Calculations on Nd₂Te₄O₁₁ (space group No. 15) with r²SCAN yield an energy separation ΔE to the next valence band of 0.15 eV.
With r²SCAN, we obtain for ZnSn₂O₂(PO₄)₂ (space group No. 43) an energy separation ΔE to the next valence band of 0.00 eV.
With r²SCAN, we obtain for potassium silver gold oxide (K₂AgAuO₄) (space group No. 38) an energy separation ΔE to the next valence band of 0.01 eV.
Calculations on ε-Zn(OH)₂ with r²SCAN yield an energy separation ΔE to the next valence band of 0.00 eV.
With r2SCAN+rVV10, we obtain for Cs3KIn2Br6 (space group C2/m) an energy separation ΔE to the next valence band of 0.01 eV.
Calculations on Cd₄Be₃Si₃O₁₂Se (space group No. 218) with r²SCAN yield an energy separation ΔE to the next valence band of 0.00 eV.
With r2SCAN+rVV10, we obtain for SrSn2Se3 (space group Pmc21) an energy separation ΔE to the next valence band of 0.32 eV.
Calculations on ordered Cs₀.₄Rb₀.₆F (space group No. 12) with r²SCAN yield an energy separation ΔE to the next valence band of 0.00 eV.
Calculations on magnesium zirconium oxide (Mg₂Zr₅O₁₂) (space group No. 2) with r²SCAN yield an energy separation ΔE to the next valence band of 0.00 eV.
Calculations on Tb₃NTe₃ (space group No. 14) with r2SCAN+rVV10 yield an energy separation ΔE to the next valence band of 0.23 eV.
Calculations on LiSr2CuN2 (space group P42/mnm) with r²SCAN yield an energy separation ΔE to the next valence band of 0.22 eV.
Calculations on C12H12N2O7 (space group P21212) with r2SCAN+rVV10 yield an energy separation ΔE to the next valence band of 0.00 eV.
With r²SCAN, we obtain for beta-ThSiO₄ an energy separation ΔE to the next valence band of 0.14 eV.
Calculations on Fr2TlScBr6 (space group Fm-3m) with r2SCAN+rVV10 yield an energy separation ΔE to the next valence band of 0.65 eV.
Calculations on Ca₃B₂N₄ (space group No. 71) with r²SCAN yield an energy separation ΔE to the next valence band of 0.79 eV.
Calculations on LiThNSe (space group R-3m) with r²SCAN yield an energy separation ΔE to the next valence band of 0.89 eV.
With r2SCAN+rVV10, we obtain for potassium gold iodide (KAuI₂) (space group No. 166) an energy separation ΔE to the next valence band of 0.00 eV.
Calculations on barium strontium bismuth oxide (Ba₃SrBiO₆) (space group No. 148) with r²SCAN yield an energy separation ΔE to the next valence band of 1.55 eV.
With r2SCAN+rVV10, we obtain for K2PdBr2Cl2 (space group Cmmm) an energy separation ΔE to the next valence band of 0.25 eV.
With r2SCAN+rVV10, we obtain for GaPSe₂S₂ (space group No. 16) an energy separation ΔE to the next valence band of 0.72 eV.
Calculations on TlSrBr3 (space group P21/m) with r2SCAN+rVV10 yield an energy separation ΔE to the next valence band of 0.03 eV.
Calculations on C₂H₄K₂N₈O₂ (space group No. 14) with r2SCAN+rVV10 yield an energy separation ΔE to the next valence band of 0.00 eV.
Calculations on C₁₈H₂₀N₄O₈ (space group No. 2) with r2SCAN+rVV10 yield an energy separation ΔE to the next valence band of 0.16 eV.
Calculations on SnGe(PO₄)₂ (space group No. 12) with r²SCAN yield an energy separation ΔE to the next valence band of 0.65 eV.